r2SCAN+rVV10 gives AsCu₃Fe₃Sb₂ (space group P6̄) (remark: not the ground state) a DOS within ~0.2 eV of E_F of 0.420 states/eV per atom, a spin polarization near the Fermi level of -8.67 % and a largest atomic spin magnetic moment of 3.000 Bohr magnetons. HSE gives HfPt2Ga (space group P63/mmc) a DOS within ~0.2 eV of E_F of 0.303 states/eV per atom. PBEsol+SOC predicts that Ba2PtCuN (space group P4/mmm) has a DOS within ~0.2 eV of E_F of 0.413 states/eV per atom. GGA-PBEsol gives Hf3NbCN3 (space group Pmmm) (on the lattice of Hf3ZrCN3) a DOS within ~0.2 eV of E_F of 0.314 states/eV per atom.